First-principles data

Within HSE06 on r²SCAN+rVV10 geometries, a HfS₂/CuGaP₂Se₆ heterostructure (monolayer on polar monolayer) (√3×√3 on 1×1 cells, rotated by 30°, the polar layer strained to fit, as the polar layer's dipole switches from away from HfS2 to toward it) (remark: not checked against measurements) is found to have a change in the valence band offset (HfS2's edge minus the polar layer's) of -0.309 eV, a change in the conduction band offset (HfS2's edge minus the polar layer's) of -0.341 eV and a change in the mean electrostatic potential at HfS2's atoms relative to the polar layer's of 0.325 V.